Simulation summary

According to GGA-PBEsol, Cs$_{2}$TaVCl$_{12}$ (P2/m) has a mixing enthalpy with respect to C2/m CsVCl$_{6}$ and C2/m CsTaCl$_{6}$ of 1.525 meV atom⁻¹. At the r²SCAN level, a substitutional Cd dopant in W (Im-3m) (substituted fraction x = 1/32) shows an a-axis lattice constant of 3.175 Å, a ⟨d⟩ from the doped site to its 8 NNs of 2.808 Å and a per-atom volume change ΔV/V$_{0}$ of 0.401 %.